Calculated properties

An O atom (bonded to 1 In and 2 Ga; 3.32 Å from the defect) at an O vacancy (charge 0; the missing O was bonded to 3 In and 1 Ga; nearest metals In at 2.0 Å, Ga at 2.0 Å, In at 2.2 Å, In at 2.5 Å and Zn at 3.5 Å) in low-density a-InGaZnO₄ model with ρ = 4.75 g·cm⁻³ was studied in LAK on r2SCAN geometries (remark: such values missed their lab check; a learned potential made the glass), where its electric quadrupole coupling constant C_Q of the O-17 nucleus equals 3.82 MHz.